{"formula": "Li2Na3IO6", "sg": "C2/m", "xc": "r²SCAN", "density of states effective mass for electrons [m0]": 0.55, "electron effective density of states (Nc) at room temperature [cm⁻³]": 1e+19, "ΔE to next CB [eV]": 4.29, "m_h* [m0]": 7.4, "m*_DOS,h [m0]": 9.0, "effective density of states in the valence band at room temperature [cm⁻³]": 6.8e+20}
{"formula": "Rb2YPuS4", "sg": "P2/m", "xc": "r2SCAN+rVV10", "density of states effective mass for electrons [m0]": 7.6, "electron effective density of states (Nc) at room temperature [cm⁻³]": 5.2e+20, "gap to the next-higher conduction band in the same spin channel [eV]": 0.17, "energy separation to the opposite-spin conduction band minimum [eV]": 0.64, "m_h* [m0]": 1.3, "m*_DOS,h [m0]": 1.2}
{"formula": "HfBeCs2S4", "sg": "Fddd", "xc": "r2SCAN+rVV10", "density of states effective mass for electrons [m0]": 1.4, "electron effective density of states (Nc) at room temperature [cm⁻³]": 4.3e+19, "ΔE to next CB [eV]": 0.00, "m_h* [m0]": 1.5, "m*_DOS,h [m0]": 2.4, "effective density of states in the valence band at room temperature [cm⁻³]": 9.1e+19}
{"formula": "Ca2OClF", "sg": "C2/m", "xc": "r²SCAN", "density of states effective mass for electrons [m0]": 0.53, "electron effective density of states (Nc) at room temperature [cm⁻³]": 9.6e+18, "ΔE to next CB [eV]": 1.49, "m_h* [m0]": 12, "m*_DOS,h [m0]": 19, "effective density of states in the valence band at room temperature [cm⁻³]": 2e+21}
{"formula": "CsNb6I11", "sg": "P6322", "xc": "r2SCAN+rVV10", "density of states effective mass for electrons [m0]": 11, "electron effective density of states (Nc) at room temperature [cm⁻³]": 8.5e+20, "gap to the next-higher conduction band in the same spin channel [eV]": 0.17, "m_h* [m0]": 18, "m*_DOS,h [m0]": 9.4, "effective density of states in the valence band at room temperature [cm⁻³]": 7.2e+20}
{"formula": "Sn4Zn3CaO12", "sg": "Im-3", "xc": "r²SCAN", "density of states effective mass for electrons [m0]": 0.25, "electron effective density of states (Nc) at room temperature [cm⁻³]": 3.1e+18, "ΔE to next CB [eV]": 4.51, "m_h* [m0]": 7.9, "m*_DOS,h [m0]": 22, "effective density of states in the valence band at room temperature [cm⁻³]": 2.6e+21}
{"formula": "SnNa2TeO6", "sg": "P-31c", "xc": "r²SCAN", "density of states effective mass for electrons [m0]": 0.43, "electron effective density of states (Nc) at room temperature [cm⁻³]": 7.2e+18, "ΔE to next CB [eV]": 0.76, "m_h* [m0]": 13, "m*_DOS,h [m0]": 23, "effective density of states in the valence band at room temperature [cm⁻³]": 2.8e+21}
{"formula": "Ag2Rb3HP4O14", "sg": "P-1", "xc": "r²SCAN", "density of states effective mass for electrons [m0]": 11, "electron effective density of states (Nc) at room temperature [cm⁻³]": 9.6e+20, "gap to the next-higher conduction band in the same spin channel [eV]": 0.00, "m_h* [m0]": 3.4, "m*_DOS,h [m0]": 11, "effective density of states in the valence band at room temperature [cm⁻³]": 9.1e+20}
{"formula": "Sr3B2N4", "sg": "Immm", "xc": "r²SCAN", "density of states effective mass for electrons [m0]": 0.51, "electron effective density of states (Nc) at room temperature [cm⁻³]": 9.2e+18, "ΔE to next CB [eV]": 1.74, "m_h* [m0]": 1.1, "m*_DOS,h [m0]": 2.0, "effective density of states in the valence band at room temperature [cm⁻³]": 7.3e+19}
{"formula": "C13H22SSi2", "sg": "P-1", "xc": "r2SCAN+rVV10", "density of states effective mass for electrons [m0]": 3.9, "electron effective density of states (Nc) at room temperature [cm⁻³]": 1.9e+20, "ΔE to next CB [eV]": 0.22, "m_h* [m0]": 9.4, "m*_DOS,h [m0]": 8.4, "effective density of states in the valence band at room temperature [cm⁻³]": 6.1e+20}
{"formula": "CrRbP2Se4S3", "sg": "C2", "xc": "r2SCAN+rVV10", "density of states effective mass for electrons [m0]": 5.9, "electron effective density of states (Nc) at room temperature [cm⁻³]": 3.6e+20, "gap to the next-higher conduction band in the same spin channel [eV]": 0.04, "m_h* [m0]": 3.8, "m*_DOS,h [m0]": 3.9, "effective density of states in the valence band at room temperature [cm⁻³]": 1.9e+20}
{"formula": "Li4Dy3TmS8", "sg": "R-3m", "xc": "r²SCAN", "density of states effective mass for electrons [m0]": 0.84, "electron effective density of states (Nc) at room temperature [cm⁻³]": 1.9e+19, "ΔE to next CB [eV]": 0.02, "m_h* [m0]": 0.96, "m*_DOS,h [m0]": 2.8, "effective density of states in the valence band at room temperature [cm⁻³]": 1.2e+20}
{"formula": "TmErLi2S4", "sg": "P2/m", "xc": "r²SCAN", "density of states effective mass for electrons [m0]": 1.1, "electron effective density of states (Nc) at room temperature [cm⁻³]": 2.8e+19, "ΔE to next CB [eV]": 0.01, "m_h* [m0]": 0.95, "m*_DOS,h [m0]": 2.8, "effective density of states in the valence band at room temperature [cm⁻³]": 1.2e+20}
{"formula": "RaEuHfZrO6", "sg": "F-43m", "xc": "r²SCAN", "density of states effective mass for electrons [m0]": 0.81, "electron effective density of states (Nc) at room temperature [cm⁻³]": 1.8e+19, "gap to the next-higher conduction band in the same spin channel [eV]": 0.00, "energy separation to the opposite-spin conduction band minimum [eV]": 0.11, "m_h* [m0]": 31, "m*_DOS,h [m0]": 28}
{"formula": "TiNiZnO4", "sg": "Imma", "xc": "r2SCAN+U", "density of states effective mass for electrons [m0]": 1.3, "electron effective density of states (Nc) at room temperature [cm⁻³]": 3.6e+19, "gap to the next-higher conduction band in the same spin channel [eV]": 0.05, "m_h* [m0]": 2.7, "m*_DOS,h [m0]": 4.9, "effective density of states in the valence band at room temperature [cm⁻³]": 2.7e+20}
{"formula": "α-BiSeO3Cl", "xc": "r²SCAN", "density of states effective mass for electrons [m0]": 3.0, "electron effective density of states (Nc) at room temperature [cm⁻³]": 1.3e+20, "ΔE to next CB [eV]": 0.00, "m_h* [m0]": 9.0, "m*_DOS,h [m0]": 8.6, "effective density of states in the valence band at room temperature [cm⁻³]": 6.3e+20}